Formula, Symmetry, Case, Theory, Result
Ba2Sb2O7, Imma, at 300 K, r2SCAN meta-GGA, a-axis lattice thermal conductivity 3.1 W m⁻¹ K⁻¹; phonon thermal conductivity along b 3.3 W m⁻¹ K⁻¹; κL along c 2.6 W m⁻¹ K⁻¹
Ca2LaRuO6, "Pc, #7", calculated at 600 K, r2SCAN meta-GGA, a-axis lattice thermal conductivity 1.4 W m⁻¹ K⁻¹; phonon thermal conductivity along b 1.4 W m⁻¹ K⁻¹; κL along c 1.4 W m⁻¹ K⁻¹
BiMg2IrO8, "Cmmm, #65", calculated at 600 K, r2SCAN meta-GGA, lattice thermal conductivity 5.7 W m⁻¹ K⁻¹; phonon thermal conductivity of the isotopically pure crystal 5.8 W m⁻¹ K⁻¹; lattice thermal conductivity of a polycrystal with 100 nm grains 4.2 W m⁻¹ K⁻¹; lattice thermal diffusivity 1.7 mm²/s; CV per unit volume 3.29 MJ/(m³ K); heat-capacity-weighted relative anharmonic linewidth (% of phonon frequency) 3.6
Sm2Ta2O7Cl2, "C2/m, #12", calculated at 600 K, r2SCAN meta-GGA, a-axis lattice thermal conductivity 2.2 W m⁻¹ K⁻¹; phonon thermal conductivity along b 4.8 W m⁻¹ K⁻¹; κL along c 2.3 W m⁻¹ K⁻¹